Calculations on P substituting for C at the Si core of a 30° Shockley partial in SiC (space group F-43m) (Burgers vector 1/6⟨112⟩, line along ⟨110⟩, glide plane (111), core structure: glide set, with its core atoms paired along the line, one defect per 12.3 Å of line) with DFT-r2SCAN yield a dNN(P) at the dislocation core, q = +1 of 2.13 Å, a Löwdin atomic charge of P at the dislocation core (defect charge state +1) of -0.13 e, a lowest-energy site to core center distance (q = +1) of 2.7 Å and a percentage excess in Voronoi volume, in the pristine core, at its preferred site in charge state +1 of 6.6 %.